Simulation summary

Hf<sub>6</sub>CN<sub>2</sub> [P-31m] was studied in r2SCAN, where its total magnetic moment per atom equals 0.10 Bohr magnetons per atom.
Within r²SCAN+rVV10, Ga2SiTe [P-3m1] is found to have a total magnetic moment per atom of 0.00 Bohr magnetons per atom.
Ba<sub>3</sub>ZnIn [Cmcm] was studied in r²SCAN+rVV10, where its total magnetic moment per atom equals 0.00 Bohr magnetons per atom.
Within r2SCAN, In2Si2O7 [C2/m] is found to have a total magnetic moment per atom of 0.00 Bohr magnetons per atom.